DFT results

Within transition-state theory on r2SCAN+rVV10 (no better than guessing on published processes), the initial uptake of tricarbonyl(cycloheptatriene)molybdenum after the inhibitor butanal (100 Pa; a layer with a one-molecule gap in each cell wherever it stays) on bare TiN(100) versus amorphous Al2O3 with 7.2 OH per nm² (precursor at 10 Pa) (remark: this method missed its lab check on sticking probabilities; first steps on ideal surfaces, not a film's selectivity; one patch of a glass that a learned potential made; the slab has a lower form; this approach missed its lab check on selectivity; uptake on Al2O3 is rough; uptake on TiN(100) is rough) is found to have a base-10 logarithm of the TiN(100)-to-Al2O3 uptake rate ratio at 150 °C of -12.2, a base-10 logarithm of the TiN(100)-to-Al2O3 uptake rate ratio at 250 °C of -9.5 and a base-10 logarithm of the TiN(100)-to-Al2O3 uptake rate ratio at 350 °C of -7.8.